Simulation summary

Calculations on K5AmO5 (C2/m) with DFT (r2SCAN) yield an electron density of states mass of 11 m_e, an effective density of conduction states at 300 K of 9.8e+20 per cm³, a distance to the next conduction band of its spin of 0.55 eV, a hole density of states mass of 24 m_e, an effective density of valence states at 300 K of 2.9e+21 per cm³ and a distance to the next valence band of its spin of 0.24 eV.

Calculations on CsMnSe₂ (Immm, No. 71) with r²SCAN+rVV10 yield an electron density of states mass of 3.7 m_e, an effective density of conduction states at 300 K of 1.8e+20 per cm³, a distance to the next conduction band of its spin of 0.40 eV, a hole mass of 7.3 m_e, a hole density of states mass of 11 m_e and an effective density of valence states at 300 K of 9.2e+20 per cm³.

Calculations on Sr2YAsO6 (R-3) with DFT (r2SCAN) yield an electron density of states mass of 1.2 m_e, an effective density of conduction states at 300 K of 3.1e+19 per cm³, a distance to the next conduction band of 1.95 eV, a hole mass of 2.6 m_e, a hole density of states mass of 9.3 m_e and an effective density of valence states at 300 K of 7.1e+20 per cm³.

Calculations on TiRuTe (F-43m) with DFT (r2SCAN) yield an electron density of states mass of 1.4 m_e, an effective density of conduction states at 300 K of 4.2e+19 per cm³, a distance to the next conduction band of 0.67 eV, a hole mass of 0.85 m_e, a hole density of states mass of 3.0 m_e and an effective density of valence states at 300 K of 1.3e+20 per cm³.

Calculations on Tl₂MnBr₂Cl₂ (C2/m, No. 12) with r²SCAN+U+rVV10 yield an electron density of states mass of 0.74 m_e, an effective density of conduction states at 300 K of 1.6e+19 per cm³, a distance to the next conduction band of its spin of 0.31 eV, a hole mass of 0.99 m_e, a hole density of states mass of 1.4 m_e and an effective density of valence states at 300 K of 4.1e+19 per cm³.

With r²SCAN+U, we obtain for NiAu₂GaO₆ (C2/c, No. 15) an electron density of states mass of 3.6 m_e, an effective density of conduction states at 300 K of 1.7e+20 per cm³, a distance to the next conduction band of its spin of 0.00 eV, a hole mass of 2.8 m_e, a hole density of states mass of 5.5 m_e and an effective density of valence states at 300 K of 3.2e+20 per cm³.

Calculations on PrCd3P3 (P63/mmc) with DFT (r2SCAN) yield an electron density of states mass of 1.5 m_e, an effective density of conduction states at 300 K of 4.5e+19 per cm³, a distance to the next conduction band of 0.00 eV, a hole mass of 0.45 m_e, a hole density of states mass of 0.77 m_e and an effective density of valence states at 300 K of 1.7e+19 per cm³.

Calculations on yavapaiite-type BaGe(PO₄)₂ (C2/m, No. 12) with DFT (r2SCAN) yield an electron density of states mass of 0.65 m_e, an effective density of conduction states at 300 K of 1.3e+19 per cm³, a distance to the next conduction band of 1.47 eV, a hole mass of 2.4 m_e, a hole density of states mass of 5.1 m_e and an effective density of valence states at 300 K of 2.9e+20 per cm³.

Calculations on CsMnCr₂O₈ (P1̄, No. 2) with r²SCAN+U yield an electron density of states mass of 15 m_e, an effective density of conduction states at 300 K of 1.5e+21 per cm³, a distance to the next conduction band of its spin of 0.69 eV, a hole mass of 13 m_e, a hole density of states mass of 8.8 m_e and an effective density of valence states at 300 K of 6.5e+20 per cm³.

With r²SCAN+U, we obtain for Ti3O4 (Fmm2) an electron density of states mass of 0.64 m_e, an effective density of conduction states at 300 K of 1.3e+19 per cm³, a distance to the next conduction band of its spin of 0.23 eV, a hole mass of 3.5 m_e, a hole density of states mass of 6.8 m_e and an effective density of valence states at 300 K of 4.5e+20 per cm³.

With r²SCAN+rVV10, we obtain for CsHf2Br9 (P2/c) an electron density of states mass of 3.7 m_e, an effective density of conduction states at 300 K of 1.8e+20 per cm³, a distance to the next conduction band of 0.02 eV, a hole mass of 4.3 m_e, a hole density of states mass of 5.1 m_e and an effective density of valence states at 300 K of 2.9e+20 per cm³.

With r²SCAN+rVV10, we obtain for Sn₃GeBr₈ (R3̄m, No. 166) an electron density of states mass of 0.56 m_e, an effective density of conduction states at 300 K of 1.1e+19 per cm³, a distance to the next conduction band of 0.89 eV, a hole mass of 1.7 m_e, a hole density of states mass of 5.3 m_e and an effective density of valence states at 300 K of 3.1e+20 per cm³.

With r²SCAN+rVV10, we obtain for RbAu₂As (Cmcm, No. 63) an electron density of states mass of 0.37 m_e, an effective density of conduction states at 300 K of 5.7e+18 per cm³, a distance to the next conduction band of 0.23 eV, a hole mass of 0.70 m_e, a hole density of states mass of 2.1 m_e and an effective density of valence states at 300 K of 7.6e+19 per cm³.

With DFT (r2SCAN), we obtain for K2AgCuF6 (Fm-3m) an electron density of states mass of 4.0 m_e, an effective density of conduction states at 300 K of 2e+20 per cm³, a distance to the next conduction band of its spin of 0.50 eV, a hole mass of 0.87 m_e, a hole density of states mass of 5.8 m_e and an effective density of valence states at 300 K of 3.5e+20 per cm³.

Calculations on C₆H₄Cl₂O₂S (P2₁/c, No. 14) with r²SCAN+rVV10 yield an electron density of states mass of 1.6 m_e, an effective density of conduction states at 300 K of 5.2e+19 per cm³, a distance to the next conduction band of 0.00 eV, a hole mass of 7.4 m_e, a hole density of states mass of 13 m_e and an effective density of valence states at 300 K of 1.2e+21 per cm³.

Calculations on K2ZrWN4 (I-4) with DFT (r2SCAN) yield an electron density of states mass of 1.5 m_e, an effective density of conduction states at 300 K of 4.8e+19 per cm³, a distance to the next conduction band of 0.46 eV, a hole mass of 1.4 m_e, a hole density of states mass of 2.5 m_e and an effective density of valence states at 300 K of 1e+20 per cm³.